monoclinic HfO2 (P21/c), interstitial Hf, charge +1, spin 1/2, about C1 symmetry, nucleus: O with 5 Hf at 2.15 to 2.47 Å and 1 O at 2.43 Å, 2.47 Å from the atom with the most spin; HSE06; ¹⁷O hyperfine coupling (Axx + Ayy + Azz)/3: -14.2 MHz; ¹⁷O dipolar hyperfine coupling T (A∥ = a_iso + 2T): -1.21 MHz; ¹⁷O quadrupole coupling constant: -2.28 MHz; electric field gradient asymmetry parameter: 0.41; Voronoi atomic spin population ρ: 0.013 electrons; s contribution to the site's PAW-sphere spin magnetisation: 0.001 electrons
alpha-quartz O2Si (P3_221), substitutional carbon impurity at the oxygen site adjacent to a substitutional tin impurity at the silicon site, charge -1, spin 1/2, about C1 symmetry, nucleus: O with 2 Si at 1.60 to 1.61 Å, 3.22 Å from the atom with the most spin; r²SCAN on HSE06 geometries (remark: in a test radical the isotropic part was over 25% off the all-electron value); ¹⁷O hyperfine coupling (Axx + Ayy + Azz)/3: -5.28 MHz; ¹⁷O dipolar hyperfine coupling T (A∥ = a_iso + 2T): -1.12 MHz